Simulation summary

P$_2$Rh$_2$Sr (space group I4/mmm) / DFT (PBEsol) / formation energy: -1.0 eV/atom
CGa$_3$N$_3$Si (space group P3m1), NM calculation / HSE06+D3 / formation energy: -0.6 eV/atom
NNbZr (space group P4/nmm) / r2SCAN meta-GGA / formation energy: -1.3 eV/atom
Au$_2$Pt$_3$ (space group R-3m) / r2SCAN meta-GGA / formation energy: 0.0 eV/atom